Computed values

Task: estimate the DFT-r2SCAN result for chalcopyrite CuGaSe2 (space group I-42d).
Answer: E_f -0.6 eV/atom
In the lab, it shows a formation enthalpy of -316.6 kJ/mol, or -0.8203 eV/atom.

Q: What does DFT-HSE06 give for scandium niobium vanadium silicide (Sc₂NbVSi₂) (space group P4̄m2, No. 115) (remark: doubtful)?
A: The volume per atom is 18 Å³ per atom.

Task: estimate the OFR2 result for InB3As4 (space group Cm).
Answer: E_f 0.1 eV/atom

Q: What does WC give for intermetallic HfPd₂ (space group Fddd, No. 70)?
A: The density of states within about 0.2 eV of the Fermi energy is 0.301 states/eV per atom.

Q: What does r²SCAN+D3(BJ) give for Cu2VTeS3 (space group Cm)?
A: The density of states within about 0.2 eV of the Fermi energy is 0.550 states/eV per atom.

Task: estimate the DFT-HSE06 result for CsAcOSe (space group R3m, No. 160).
Answer: theoretical E_g 2.7 eV

Q: What does DFT (LDA) give for rubidium indium bismuth iodide (Rb₂InBiI₆) (space group R3, No. 146)?
A: The electron effective mass m* is 0.21 mₑ.

Q: What does DFT-PBEsol give for NiAl4Pb (space group P4/mmm)?
A: The bulk modulus B_0 is 61 GPa.